| Compound | Space group | Case | Method | Remark | Result |
|---|---|---|---|---|---|
| an adlayer of SiF on Si-terminated NbSi2(10-12) | - | 1.53 nm² cell | rev-vdW-DF2 | - | Φ(θ = 7.8 nm⁻²) 6.09 eV; average net Bader charge on each adsorbate at 7.8 nm^-2 -0.13 e; Φ(θ = 9.8 nm⁻²) 6.18 eV; average net Bader charge on each adsorbate at 9.8 nm^-2 -0.11 e |
| NiAl (nickel monoaluminide) | Pm-3m | free-standing 1.82 nm thick (110) film, 9 layers of atoms, upper face decorated with ordered nitrogen adatoms at an areal density of 8.6 nm⁻² | RPBE on rescaled r2SCAN geometries | this method missed its lab check on elements' work functions | WF (avg. of top and bottom faces) 5.14 eV |
| CN adsorbed on Si-terminated tetragonal MoSi2(112) | - | 1.24 nm² of surface per periodic cell | rev-vdW-DF2 | - | Φ(θ = 0.8 nm⁻²) 5.41 eV; average net Bader charge on each adsorbate at 0.8 nm^-2 -0.86 e; Φ(θ = 3.2 nm⁻²) 6.88 eV; average net Bader charge on each adsorbate at 3.2 nm^-2 -0.89 e; Φ(θ = 4.8 nm⁻²) 7.46 eV; average net Bader charge on each adsorbate at 4.8 nm^-2 -0.91 e |
| one Pb atom on free-standing graphene with a six-atom hole (one ring) whose 6 rim atoms each carry one H | - | where it lands, in a periodic sheet of 72 atoms | r2SCAN+rVV10 | - | work function on the side with the atom 3.84 eV |
| adlayer of OH on Si-terminated PtSi(011) (axes b < a < c) | - | 1.58 nm² of surface per periodic cell | rev-vdW-DF2 | lies above a mixture of thinner and denser layers in rev-vdW-DF2 | Φ(θ = 2.5 nm⁻²) 4.77 eV; average net Bader charge on each adsorbate at 2.5 nm^-2 -0.79 e |
| (2×1) oxygen-covered Mo(110) surface (½ ML in threefold sites) | - | full inhibitor layer of (dimethylamino)trimethylsilane (bound by SiMe3(NMe2) → SiC3H9* + C2H6N*), grafting density 1.1 molecules/nm², 1.82 nm² simulation cell | r2SCAN+rVV10 | sensitive to the site | Φ 3.79 eV |
| coherently strained Ti on Ir(100) | - | 2-ML overlayer | r2SCAN+rVV10 | - | Φ 4.28 eV; closest film–substrate contact to Ir, first film layer 2.78 Å; magnitude of the Hirshfeld spin population N↑ − N↓ per atom in the top layer 1.18 μ_B; d-band center (ε_d) of the topmost layer relative to E_F 1.48 eV |
| NH3-covered Sc/Si-terminated ScSi(010) (c < a < b setting) | - | 1.16 nm² of surface per periodic cell | rev-vdW-DF2 | at best metastable in rev-vdW-DF2; the program warned about an electronic state | Φ(θ = 8.6 nm⁻²) 2.51 eV; average net Bader charge on each adsorbate at 8.6 nm^-2 -0.17 e |
| S/Al(110) with 4.4 S atoms nm⁻² adsorbed on the originally clean surface | - | simulation cell with a 0.90 nm² cross-section parallel to the surface | RPBE//r2SCAN+rVV10 | a rebuilt layer, which a real surface needn't reach; r2SCAN+rVV10 missed its lab check on level shifts | Φ 4.14 eV; work function change relative to the unmodified surface 0.12 eV |
| pseudomorphic gold on a bare TiN (100) surface | - | 3-ML overlayer | r2SCAN+rVV10 | - | Φ 5.03 eV; closest film–substrate contact to N, first film layer 2.37 Å; net Bader charge per atom of the first layer -0.13 e; magnitude of the Hirshfeld spin population N↑ − N↓ per atom in the top layer 0.00 μ_B; d-band center (ε_d) of the topmost layer relative to E_F -3.50 eV |
| single Au atom on freestanding graphene containing a C monovacancy at 4% biaxial tension | - | adsorption site, 71-atom periodic sheet | r2SCAN+rVV10 | - | work function on the side with the atom 4.35 eV |
| O/Cu(110) with 5.6 O atoms nm⁻² adsorbed on the originally clean surface | - | simulation cell with a 0.72 nm² cross-section parallel to the surface | rev-vdW-DF2//r2SCAN+rVV10 | a rebuilt layer, which a real surface needn't reach; r2SCAN+rVV10 missed its lab check on level shifts | Φ 4.93 eV; work function change relative to the unmodified surface 0.21 eV |